{"compound": "3C-silicon carbide", "space_group": "#216", "system": "Si-site Sc (Sc_Si), charge -1, no free-carrier scattering, 1e20 defects/cm³", "method": "HSE06 (partly with r²SCAN force constants) + T-matrix and Boltzmann transport", "remark": "the same calculation in r2SCAN missed its lab check on dopants that give free carriers; the defect's scattering is probably a little low; from a small supercell, whose images affect the defect strongly", "average inverse phonon lifetime due to defects at 2 THz [ns⁻¹]": 0.25, "average inverse phonon lifetime due to defects at 3 THz [ns⁻¹]": 1.6, "average inverse phonon lifetime due to defects at 4 THz [ns⁻¹]": 8.9, "average inverse phonon lifetime due to defects at 6 THz [ns⁻¹]": 290, "average inverse phonon lifetime due to defects at 8 THz [ns⁻¹]": 120, "average inverse phonon lifetime due to defects at 12 THz [ns⁻¹]": 53}
{"compound": "B4 zinc oxide", "system": "O-site P (P_O), neutral, 1 unpaired electron, 1e20 defects/cm³", "method": "r²SCAN + T-matrix and Boltzmann transport", "remark": "this method missed its lab check; leaves out scattering by the defect's spin or reorientation; the change in the bonds probably reaches beyond the atoms calculated; the longest shear waves are probably too slow", "average inverse phonon lifetime due to defects at 0.5 THz [ns⁻¹]": 0.30, "average inverse phonon lifetime due to defects at 1 THz [ns⁻¹]": 3.9}
{"compound": "magnesium oxide", "space_group": "#225", "system": "Mg-site Mn (Mn_Mg), neutral, 5 unpaired electrons, 1e20 defects/cm³", "method": "r²SCAN + T-matrix and Boltzmann transport", "remark": "this method missed its lab check; leaves out scattering by the defect's spin or reorientation", "average inverse phonon lifetime due to defects at 2 THz [ns⁻¹]": 0.18, "average inverse phonon lifetime due to defects at 3 THz [ns⁻¹]": 1.2, "average inverse phonon lifetime due to defects at 4 THz [ns⁻¹]": 6.4, "average inverse phonon lifetime due to defects at 6 THz [ns⁻¹]": 160, "average inverse phonon lifetime due to defects at 8 THz [ns⁻¹]": 42, "average inverse phonon lifetime due to defects at 12 THz [ns⁻¹]": 64}
{"compound": "zinc blende indium phosphide", "space_group": "#216", "system": "P-site B (B_P), charge -2, no free-carrier scattering, 1e20 defects/cm³", "method": "r²SCAN + T-matrix and Boltzmann transport", "remark": "this method missed its lab check on dopants that give free carriers; the defect's scattering is probably a little low", "average inverse phonon lifetime due to defects at 0.5 THz [ns⁻¹]": 0.0059, "average inverse phonon lifetime due to defects at 1 THz [ns⁻¹]": 0.16, "average inverse phonon lifetime due to defects at 1.5 THz [ns⁻¹]": 5.5, "average inverse phonon lifetime due to defects at 2 THz [ns⁻¹]": 42, "average inverse phonon lifetime due to defects at 3 THz [ns⁻¹]": 57}
{"compound": "β-gallium oxide", "space_group": "#12", "system": "Ga-site In (In_Ga), octahedral Ga site, neutral, 1e20 defects/cm³", "method": "HSE06 (partly with r²SCAN force constants) + T-matrix and Boltzmann transport", "remark": "the same calculation in r2SCAN missed its lab check; the longest shear waves are probably too slow", "average inverse phonon lifetime due to defects at 1 THz [ns⁻¹]": 0.11}
{"compound": "carbon", "space_group": "#227", "system": "Ir on a lattice site (Ir_C), charge +1, no free-carrier scattering, 1e20 defects/cm³", "method": "r²SCAN + T-matrix and Boltzmann transport", "remark": "this method missed its lab check on dopants that give free carriers", "average inverse phonon lifetime due to defects at 4 THz [ns⁻¹]": 72, "average inverse phonon lifetime due to defects at 6 THz [ns⁻¹]": 330, "average inverse phonon lifetime due to defects at 8 THz [ns⁻¹]": 68, "average inverse phonon lifetime due to defects at 12 THz [ns⁻¹]": 47, "average inverse phonon lifetime due to defects at 16 THz [ns⁻¹]": 86, "average inverse phonon lifetime due to defects at 24 THz [ns⁻¹]": 110}
{"compound": "wurtzite aluminum nitride", "space_group": "#186", "system": "Al-site Ru (Ru_Al), charge +1, no free-carrier scattering, 1e20 defects/cm³", "method": "r²SCAN + T-matrix and Boltzmann transport", "remark": "this method missed its lab check on dopants that give free carriers; the defect's scattering is probably a little low", "average inverse phonon lifetime due to defects at 2 THz [ns⁻¹]": 4.4, "average inverse phonon lifetime due to defects at 3 THz [ns⁻¹]": 200, "average inverse phonon lifetime due to defects at 4 THz [ns⁻¹]": 190, "average inverse phonon lifetime due to defects at 6 THz [ns⁻¹]": 91, "average inverse phonon lifetime due to defects at 8 THz [ns⁻¹]": 84, "average inverse phonon lifetime due to defects at 12 THz [ns⁻¹]": 88}
{"compound": "zinc blende boron phosphide", "space_group": "#216", "system": "P-site Sn (Sn_P), charge -1, no free-carrier scattering, 1e20 defects/cm³", "method": "r²SCAN + T-matrix and Boltzmann transport", "remark": "this method missed its lab check on dopants that give free carriers", "average inverse phonon lifetime due to defects at 1.5 THz [ns⁻¹]": 0.35, "average inverse phonon lifetime due to defects at 2 THz [ns⁻¹]": 1.4, "average inverse phonon lifetime due to defects at 3 THz [ns⁻¹]": 15, "average inverse phonon lifetime due to defects at 4 THz [ns⁻¹]": 290, "average inverse phonon lifetime due to defects at 6 THz [ns⁻¹]": 94, "average inverse phonon lifetime due to defects at 8 THz [ns⁻¹]": 88}